formula, space group, system, theory, remark, result
bare In0.5Ga0.5As(110), -, "surface As atom (bonded to 2 Ga and In, and to Si of the adsorbate; 0.5 Å below the adsorbate-free surface's top heavy atom) beside reacted SiH2Cl2 (split into ClH2Si (on As) and Cl (on Ga)), coverage 0.69 per nm²", PBEsol ΔSCF on r2SCAN+rVV10 geometries, "its lab check passed, but had no case like this; the alloy is an ordered stand-in; other products may be lower", E_B(As 3d5/2) − E_B(substrate As 3d5/2) 0.48 eV
monoclinic HfO2, P21/c, "Y on Hf's site next to interstitial Li, charge -1, spin 1/2, about C1 symmetry, nucleus: O with 4 Hf at 2.11 to 2.25 Å, 2.14 Å from the atom with the most spin", HSE06, this charge is never the stable one, a_iso(¹⁷O) -3.69 MHz; ¹⁷O anisotropic hfi parameter (A∥ − a)/2 -6.99 MHz; ¹⁷O NQCC -0.67 MHz; quadrupole asymmetry parameter 0.47; local spin population from Voronoi analysis 0.088 electrons; p-orbital spin population in the atom's PAW sphere 0.020 electrons
CH3CH2OH* → CH3CH2O* + H* on Ir(111) already carrying 7.8 × 10¹⁴ Cl adatoms/cm², -, in-plane cell area 1.03 nm², RPBE//rev-vdW-DF2, "the layer rearranges into a higher form than its reference, and a lower one may exist; the search may have missed a lower arrangement of the layer", "reverse activation energy relative to the separately adsorbed products 0.42 eV; apparent activation barrier, referenced to the gas-phase reactant 1.89 eV; coverage-induced shift of the transition-state energy from its clean-surface value, both relative to the gas phase 1.11 eV"
atomic I adsorbed on Al-terminated Al3Ta(110) precovered with 9.3 C per nm², -, 1.4 nm² cell, r2SCAN+rVV10//rev-vdW-DF2, the same calculation in rev-vdW-DF2 missed its lab check on clean surfaces; the surface itself rearranges; the layer has a lower arrangement that the search missed; the search may have missed a lower arrangement of the layer; may include a further rebuilding of the surface, "adsorption energy, with more negative values meaning stronger binding -3.91 eV"